DFT results

Calculations on WReS3Te (P21/m) with r2SCAN yield a calculated energy gap of 0.00 eV.